According to r²SCAN, interstitial He in Hf2NbC2 (space group C2/c) has an Eb of one added He atom of -2.80 eV, a volume change on inserting one He atom of 3.8 Å³ and a total magnetic moment of the cell with one extra He atom relative to the pristine cell of 0.00 μ_B. At the r²SCAN level, interstitial He in Sc3InN2 (space group P63/mmc) shows an Eb of one added He atom of -2.25 eV, a volume change on inserting one He atom of 5.0 Å³ and a total magnetic moment of the cell with one extra He atom relative to the pristine cell of 0.00 μ_B. At the r²SCAN level, an interstitial He atom in Ni₆SiB₂ (space group Immm, No. 71) shows an Eb of one added He atom of -4.06 eV, a volume change on inserting one He atom of 8.1 Å³ and a total magnetic moment of the cell with one extra He atom relative to the pristine cell of 0.00 μ_B. At the r²SCAN level, interstitial He in Ti3GaC (space group Cmcm) shows an Eb of one added He atom of -2.56 eV, a volume change on inserting one He atom of 3.2 Å³ and a total magnetic moment of the cell with one extra He atom relative to the pristine cell of 0.00 μ_B.